## dangling bond of Ge3≡Ge• type near the Ge(001)/GeO2 interface, 1.5 Å into the Ge from interface 2, total charge +1, reaction: Ge-H + H in a bond of the channel → bare Ge + H2
r²SCAN results
remark: one path at one site in one model; an end point may not be fully relaxed; not checked against measurements
relative energy of the initial configuration (zero: isolated neutral dangling bond + gaseous H2 + hole at the top of the Ge valence band): 0.41 eV

## dangling bond of Ge3≡Ge• type near the Ge(001)/HfO2 interface, 0.7 Å into the Ge from interface 2, the lower (001) face of Ge against HfO2, total charge +1, reaction: Ge-H + H on an anion → bare Ge + H2
r²SCAN results
remark: one path at one site in one model; the H2 is bound to the site; not checked against measurements
relative energy of the initial configuration (zero: isolated neutral dangling bond + gaseous H2 + hole at the top of the Ge valence band): -1.82 eV